Computed values

r²SCAN+rVV10 run on initially clean TiN(100) after adsorption of 2.8 Br atoms per nm², 0.71 nm² cell (remark: from a provisional projection) finished: mean ICOHP of the intact Ti–N back bonds before modification, for surface Ti bonded to 1 Br of the added atoms = -3.52 eV, avg. ICOHP (Ti–N back bonds, intact), after modification, surface Ti bound to 1 added Br = -3.05 eV
r²SCAN+rVV10 run on NH₂/NH-bearing a-Si₃N₄ in a rearranged geometry after 1.7 NH₂ → Br substitutions per nm², 1.16 nm² cell (remark: from a provisional projection; one patch of a glass that a learned potential made) finished: mean ICOHP of the intact Si–N back bonds before modification, for surface Si bonded to 1 Br of the added atoms = -7.89 eV, avg. ICOHP (Si–N back bonds, intact), after modification, surface Si bound to 1 added Br = -8.01 eV
r²SCAN+rVV10 run on initially bare cubic TaN(100), after replacing 7.8 N per nm² by O, 0.77 nm² cell (remark: a rebuilt layer, which a real surface needn't reach; from a provisional projection; the starting surface has a lower form) finished: mean ICOHP of the intact Ta–N back bonds before modification, for surface Ta bonded to 1 O of the added atoms = -3.91 eV, avg. ICOHP (Ta–N back bonds, intact), after modification, surface Ta bound to 1 added O = -4.52 eV
r²SCAN+rVV10 run on GaN(0001), with OH on three in four of the top Ga atoms and H2O on the rest, after adsorbing 1.0 HF per nm², 1.05 nm² cell (remark: from a provisional projection; the polar slab has an unscreened field; the starting surface has a lower form) finished: mean ICOHP of the intact Ga–N back bonds before modification, for surface Ga bonded to 1 F of the added atoms = -5.59 eV, avg. ICOHP (Ga–N back bonds, intact), after modification, surface Ga bound to 1 added F = -5.69 eV
r²SCAN+rVV10 run on AlN(101̄0) (initially clean) + 4.3 HBr(ads) per nm², 0.93 nm² cell (remark: from a provisional projection) finished: mean ICOHP of the intact Al–N back bonds before modification, for surface Al bonded to 1 Br of the added atoms = -6.41 eV, avg. ICOHP (Al–N back bonds, intact), after modification, surface Al bound to 1 added Br = -5.39 eV